DFT results

[DFT (PBEsol)] MnCu3Te4 [P-43m]: net moment = 0.3 μB/atom
[MACE-MPA-0 (machine-learned potential)] InPd4Sc2Y [R-3m]: shear modulus (Hill average) = 26.85 GPa, Young's modulus (Hill average) = 73.40 GPa, elastic constant C11 = 141.4 GPa, elastic constant C12 = 77.21 GPa, elastic constant C13 = 64.50 GPa, elastic constant C33 = 133.6 GPa
[hybrid DFT (HSE06)] BaGa2Pd2Sr [P-3m1]: density of states within about 0.4 eV of the Fermi level = 0.600 states/eV per atom
[AM05] BaCuO2 [P3_121], neutral oxygen vacancy, calculated in a cell of 36 atoms: density of states within about 0.4 eV of the Fermi level = 0.568 states/eV per atom
[vdW-DF3-opt2] NTa3Zn2 [P4_132]: energy of formation = -0.6 eV/atom
[DFT (LDA)] I2S2Zr [C2/m], two-dimensional structure, 1 monolayer: ionization energy = 6.1 eV
[AM05] AsBa4Cu4P2Sb [Imm2]: density of states within about 0.4 eV of the Fermi level = 0.237 states/eV per atom
[r²SCAN+SOC] RbAgS3 [C2/c], (001) surface, 14.0 Å film (remark: doubtful: it includes the strain energy of another functional's geometry): surface energy = 0.1 J/m2
[TASK] CdMgO4Zn2 [I-4m2], gallium on the cadmium site, site fraction 1/5: theoretical widest gap near the Fermi level = 1.990 eV, theoretical gap between filled and empty levels = 0.000 eV
[hybrid DFT (HSE06)] Co2CuY5 [Fmmm], neutral copper vacancy, 32-atom supercell, elemental reference states (remark: doubtful: it includes the strain energy of another functional's geometry): defect formation energy = 1.3 eV
[RS-DDH] ilmenite-type O3SiZn: theoretical widest gap near the Fermi level = 6.992 eV, theoretical gap between filled and empty levels = 6.992 eV
[DFT (PBEsol)] AlVO4 [C2/m]: energy of formation = -2.7 eV/atom
[DFT (r2SCAN)] Ru2Ti3 [P4/mmm], (110) face, 8.6-Å-thick slab: mean distance to the nearest neighbour = 2.572 Å, distance between the film's outermost nuclei = 6.511 Å, shortest distance between two atoms = 2.516 Å
[DFT (r2SCAN)] Nb2Sn [I4/mmm], (001) face, 9.1-Å-thick slab: density of states within about 0.2 eV of the Fermi level = 0.884 states/eV per atom
[r²SCAN+SOC] Mo2Al [P-3m1], neutral Al vacancy, 27-atom cell: density of states within about 0.4 eV of the Fermi level = 0.497 states/eV per atom
[DFT (PBEsol)] As2MnY6 [P-62m], (10-10) face, 13.5-Å-thick slab: density of states within about 0.2 eV of the Fermi level = 0.882 states/eV per atom, spin polarisation near the Fermi level = 12.73 %, largest spin moment on one atom = 2.018 μB
[MACE-MPA-0 (machine-learned potential)] ordered Mg0.2Cd0.8O [I4/mmm], (001) face, 11.5-Å-thick slab: surface energy = 0.4 J/m2
[DFT (r2SCAN)] SrIn5 [P6/mmm], neutral Sr-on-In antisite (14-fold site), 36-atom cell, Sr-rich (remark: doubtful): defect formation energy = -1.7 eV
[MACE-MPA-0 (machine-learned potential)] BaBiHgNa [F-43m], neutral barium vacancy, 32-atom supercell, elemental reference states: defect formation energy = 2.1 eV
[optB88-vdW] Bi2Te3-type In2Te3, tantalum on the indium site, 25% Ta doping: density of states within about 0.4 eV of the Fermi level = 0.591 states/eV per atom
[MACE-MPA-0+D3(BJ) (machine-learned potential)] O4SiZn2 [I-42d], carbon on the oxygen site, site fraction 1/16: substitution energy = 7.2 eV
[DFT (r2SCAN)] Cu6InGa [P-6m2]: lattice constant a = 5.310 Å, lattice constant c = 4.261 Å
[optPBE-vdW] CaPd4Sn2 [I4/mcm], (101) face, 11.6-Å-thick slab: work function = 4.3 eV
[HSEsol] CrNb2 [I4/mmm], neutral antisite niobium on the chromium sublattice, calculated in a cell of 27 atoms: density of states within about 0.4 eV of the Fermi level = 0.832 states/eV per atom